Simulation summary

We ran DD-RSH-CAM on Ru on Mg's site in MgAl2O4 spinel [Fd-3m] (remark: less sure for a partly filled d or f shell; the carriers may be the host's own; a charge may not be stable; the host's gap may be too wide) and found that its transition level above valence band (+4/+3) is 0.92 eV, its transition level below conduction band (+4/+3) is 8.31 eV, its transition level above valence band (+3/+2) is 1.54 eV and its transition level below conduction band (+3/+2) is 7.69 eV. When the breaking of the Hf-O bond in a cluster model of HfO2, Hf(OH)F2-OHf(OH)3, on reaction with H3PO4 in the aqueous phase (3 further explicit waters, etchant at 1 mol/L, a path on which the metal first binds the new group) is calculated with LC-ωPBE-D3(BJ)/SMD//B3LYP-D4 (remark: this method missed its lab check; in ωB97M-V/SMD it lies below a neighboring minimum, so is no barrier from that side; includes the metal's uptake of water; the metal may hold too few waters; forms with a further bridge, which can be much lower, were left out), the Gibbs energy of the second transition state relative to the separated reactants (H transfer, 25 °C) is -134.0 kJ/mol. We ran r²SCAN+rVV10 on zinc blende AlN with In on 8.33% of the cation sites and La on 8.33% of the cation sites (stress-free, one quasi-random Al40In4La4N48 cell) and found that its effective coordination number of N is 3.6 and its mean bond length of N is 1.921 Å. We ran HSE06 (partly with r²SCAN force constants) + T-matrix and Boltzmann transport on a Cr atom occupying an Al lattice site (Cr_Al) in AlN (charge -1, 4 unpaired electrons, no free-carrier scattering, 1e20 defects/cm³) (remark: the same calculation in r2SCAN missed its lab check on dopants that give free carriers; the defect's scattering is probably a little low; leaves out scattering by the defect's spin or reorientation) and found that its lattice thermal conductivity at 300 K (perpendicular to c) is 139 W/(m K) and its lattice thermal conductivity at 300 K (along c) is 144 W/(m K).